Formula; Space group; System; observed; Method; Remark; Computed band gap E_g [eV]
ScB3N4; Imm2; P = 3 GPa; -; GFN1-xTB (tight binding); doubtful: it relaxed to a cell whose proportions differ from the given one's by over 8%; 0.55
BaSrMn2O6; P63/mmc; -; -; GGA-PBEsol; not the ground state; 0.25
GeCSi6; Cm; under biaxial strain of -3.6% in the (100) plane, other dimensions fixed; -; r2SCAN meta-GGA; -; 0.00
TiRuSi; Pnma; -; -; TPSS; -; 0.00
TaZrTe4; P2/m; -; -; DFT-LDA; -; 0.00
rhombohedral barium metatitanate; -; -; BaTiO3 (P4mm): band gap = 3.1 eV (undoped, approximate); PBEsol0; -; 4.48
GeTiO3; P4mm; -; -; AM05; -; 1.54
HfZrNbN3; Imm2; (001) biaxial strain, ε = +0.8%; -; rev-vdW-DF2; -; 0.00
WMo2; P-3m1; +2.4% strain applied along the [0001] axis; -; DFT-LDA; -; 0.00
ordered W0.5Mo0.5STe; P3m1; (0001) biaxial strain, ε = +1.5%; -; HSE06@PBE; -; 0.77
Hf2TiS6; P-3m1; -; -; r2SCAN meta-GGA; -; 0.66
Cd2Zn2S3Se; R3m; +3% uniaxial strain along [0001], other dimensions held; -; GGA-PBEsol; -; 0.27
In2AlN3; P-3m1; -; -; vdW-DF-cx; -; 0.97
Ir3Ge7-type trimolybdenum heptaantimonide; -; +0.5% strain applied along the [111] axis; -; TPSS; -; 0.00
Ti3AlB2; P6_3/mmc; using the Ti3AlC2 cell parameters; -; PBE+SOC; -; 0.00
CdSn5O6; P4mm; using the MgSn5O6 cell parameters; -; PBE+D3(BJ); -; 0.00